With rev-vdW-DF2, we obtain for CH2C(C)CCHCHC(C)CCHO adsorbed on the Ru (0001) facet a net charge of the adsorbed species by Bader analysis of -1.98 e, an adsorption-induced work function shift Δφ for a surface area of 1.59 nm² per adsorbate of -0.55 eV and a highest unscaled harmonic adsorbate frequency ω_max of 3114 1/cm.
Calculations on SiHI adsorbed on the Cu (111) facet with rev-vdW-DF2 yield a net charge of the adsorbed species by Bader analysis of 0.07 e, an adsorption-induced work function shift Δφ for a surface area of 0.9 nm² per adsorbate of -0.20 eV and a highest unscaled harmonic adsorbate frequency ω_max of 2083 1/cm.
Calculations on CCHC adsorbed on the Ir (211) facet with rev-vdW-DF2 yield a net charge of the adsorbed species by Bader analysis of -0.61 e, an adsorption-induced work function shift Δφ for a surface area of 1.09 nm² per adsorbate of -0.20 eV and a highest unscaled harmonic adsorbate frequency ω_max of 3075 1/cm.
With rev-vdW-DF2, we obtain for PFO adsorbed on the Rh (211) facet a net charge of the adsorbed species by Bader analysis of -0.28 e, an adsorption-induced work function shift Δφ for a surface area of 1.07 nm² per adsorbate of 0.27 eV and a highest unscaled harmonic adsorbate frequency ω_max of 866 1/cm.
Calculations on Al(NMe2)3 adsorbed on bare Si(100), with buckled dimers (p(2×2)) (coverage 0.85 per nm², intact) with r2SCAN+rVV10 yield a net charge of the adsorbed species by Bader partitioning of -0.17 e and a vacuum level shift upon adsorption of -1.32 eV.
With rev-vdW-DF2, we obtain for cyclo[CH2CHCHCHCHCH]* on Mo(110) a net charge of the adsorbed species by Bader analysis of -1.02 e, an adsorption-induced work function shift Δφ for a surface area of 1.12 nm² per adsorbate of -0.83 eV and a highest unscaled harmonic adsorbate frequency ω_max of 3075 1/cm.
Calculations on Ta((CH3)3CN)(N(CH3)2)2 adsorbed on N-terminated ε-TaN(10-11) with rev-vdW-DF2 yield a net charge of the adsorbed species by Bader analysis of -0.26 e, an adsorption-induced work function shift Δφ for a surface area of 1.96 nm² per adsorbate of -0.82 eV and a highest unscaled harmonic adsorbate frequency ω_max of 3064 1/cm.
With r2SCAN+rVV10, we obtain for atomic Cl adsorbed on dried amorphous SiO2, with strained, exposed Si and 1.4 free OH per nm² (coverage 0.69 per nm²) (remark: one small patch, and a learned potential made the glass; the surface is metastable, as it has a lower form) a net charge of the adsorbed species by Bader partitioning of -0.76 e, a vacuum level shift upon adsorption of 0.24 eV and an absolute value of the Hirshfeld magnetic moment on the adsorbate of 0.03 Bohr magnetons.